| Compound | Symmetry | System | Theory | Remark | Result |
|---|---|---|---|---|---|
| amorphous SiO2 surface model (OH coverage = 4.1 nm⁻²) | - | band of the O-H stretch of hydrogen-bonded OH bonded to Si (the lower in wavenumber of 2 such; one mode per cell) at the reacting site before the step O-H* + SiMe3(NEt2) → O-SiMe2(NEt2)* + CH4, lateral cell size 1.5 nm² | DFT-PBEsol | such values missed their lab check in r2SCAN+rVV10; one small patch, and a learned potential made the glass | wave number (harmonic) 3166 1/cm |
| amorphous In-Ga-Zn-O (In:Ga:Zn = 1:2:1) | - | Zn atom (bonded to 3 O; to 4 O without the defect; 3.84 Å from the defect) at an O vacancy (charge 0; the missing O was bonded to 1 In and 2 Ga; nearest metals Ga at 1.6 Å, Ga at 1.6 Å, In at 2.9 Å, Ga at 3.1 Å and Zn at 3.1 Å) | LAK on r2SCAN geometries | such values missed their lab check; a learned potential made the glass | C_Q(⁶⁷Zn) 51.6 MHz |
| the reaction SiI2N(C(CH3)(NCH3))(CH3)* → SiIN(C(CH3)(NCH3))(CH3)* + I* on Co/Si-terminated CoSi2(110) | - | - | optB88-vdW//rev-vdW-DF2 | not checked against measurements | ΔrE for separately adsorbed species -0.13 eV |
| the aqueous oxidation of the Ge-Ge bond of Ge(OH)3-GeH3 (a cluster model of germanium) by H2O2 with NH3 | - | 3 further explicit waters, etchant at 1 mol/L, its parts already together, multistep oxidation | r2SCAN-D4/SMD//B3LYP-D4 | this method missed its lab check | Gibbs free energy of the reactant complex relative to the separated reactants at 25 °C 16.9 kJ/mol; Gibbs free energy of the first transition state (Ge-O bond formation and H transfer) relative to the separated reactants at 25 °C 28.5 kJ/mol; free energy ΔG of the reaction intermediate referenced to infinitely separated reactants (adduct, 25 °C) 27.4 kJ/mol; Gibbs energy at 25 °C of the 2nd TS (forming bond Ge–O, breaking bonds Ge–Ge and O–O, 2 hydrogen transfers) minus that of the separated reactants 47.2 kJ/mol; Gibbs free energy change from the separated reactants to the product complex at 25 °C -340.9 kJ/mol |
| bilayer MoSSe at the midpoint between AbA/BcB and AbA/CaC stacking (bottom layer S-Mo-Se, top layer Se-Mo-S, read upward) | - | -4% in-plane biaxial strain, sites labeled bottom to top, uppercase for anions and lowercase for cations | r2SCAN+rVV10 | not checked against measurements | ΔE relative to AbA BcB stacking 10.81 meV per unit cell; interlayer spacing d (between the facing atomic planes) 3.464 angstrom |
| indium phosphide (InP) | #216 | ordered alloy with silicon at a site fraction x = 1/8 on the indium sublattice, cell formula In7SiP8, SG F-43m, charge 0, shear plane (111), shear direction [11-2], other σij = 0 | DFT-r2SCAN | - | ΔV/V0 at shear strain γ = 1.4% 0.0 %; ΔV/V0 at shear strain γ = 3.5% -0.1 %; ΔV/V0 at shear strain γ = 7% -0.4 %; ΔV/V0 at shear strain γ = 10.5% -0.8 %; ΔV/V0 at shear strain γ = 14% -1.3 %; ΔV/V0 at shear strain γ = 17.5% -1.9 % |
| amorphous In-Ga-Zn-O (In:Ga:Zn = 3:2:1) | - | nearest metal to an H on metal at an O vacancy holding two H (charge 0) | r2SCAN ΔSCF | not checked against measurements; a learned potential made the glass; some sites include a lasting rearrangement of the glass | site-averaged Ga 2p CLS (9 Ga sites, site BE minus mean Ga BE in the defect-free film) -0.02 eV; lower end of the range of Ga 2p binding-energy shifts ΔEb at 9 Ga sites (zero at the Ga mean of the film without defects) -0.18 eV; Ga 2p chemical shift with respect to the average Ga 2p binding energy in the defect-free film, highest of 9 sites where that atom is gallium 0.23 eV; dispersion (1 s.d.) of gallium 2p core-level shifts among the 9 such sites occupied by gallium 0.14 eV |
| amorphous In-Ga-Zn-O (In:Ga:Zn = 1:3:6) | - | O atom (neighbours Ga at 1.94 Å (which has 4 O), Zn at 2.00 Å (5 O), Zn at 2.03 Å (4 O), In at 2.17 Å (5 O); 2.52 Å from the defect) at an O vacancy (charge +2; the missing O was bonded to 1 In, 1 Ga and 2 Zn; nearest metals Ga at 2.2 Å, Zn at 2.2 Å, Zn at 2.3 Å, In at 2.5 Å and Zn at 2.9 Å) | DFT-r2SCAN | such values missed their lab check; a learned potential made the glass | ¹⁷O quadrupolar coupling constant C_Q 3.35 MHz; EFG asymmetry parameter η 0.45 |
| MoF6 adsorbed at the a-HfO2 surface with an F density of 6.7 per nm² | - | molecular adsorption, coverage 0.84 nm⁻² | RPA+rSE@PBEsol//r2SCAN+rVV10 | not checked against measurements; one small patch, and a learned potential made the glass; the surface is metastable, as it has a lower form; a bond of the surface opens | adsorption energy, defined as E(adsorbate/surface) − E(surface) − E(free adsorbate) -1.35 eV |
| monoclinic IGZO (InGaZnO4) | #10 | Ga vacancy defect paired with a Zn-on-Ga antisite, cation-ordered cell, M = 3 μB at charge +1, M = 2 μB at charge 0, metastable structure in charge state +1 | HISS | the same atoms are lower as another defect; from an extrapolated curve; such barriers missed their lab check, and real ones can be far lower | classical electron capture barrier at charge +1 from the configuration coordinate diagram 0.44 eV; Eb (Marcus), electron capture, q = +1 0.62 eV; classical hole capture barrier at charge 0 from the configuration coordinate diagram 0.01 eV; Eb (Marcus), hole capture, q = 0 0.03 eV |
| BP:C (F-43m, [C] = 2.7×10²¹ cm⁻³, 6.25% of the B sublattice) | - | neutral dopants in a periodic supercell, undoped r2SCAN lattice parameters, without SOC | DFT-r2SCAN | the same calculation in HSE06 missed its lab check | calculated energy gap change due to doping, between the band edges of host character -0.071 eV |
| H elimination from adsorbed cyclo[C(CHCH)CHCHCHCH] to adsorbed cyclo[C(CHC)CHCHCHCH] plus adsorbed H on the Al-terminated Ni2Al3(10-11) surface | - | - | rev-vdW-DF2 | this method missed its lab check | intrinsic activation energy of the surface step, from the adsorbed reactant 0.92 eV |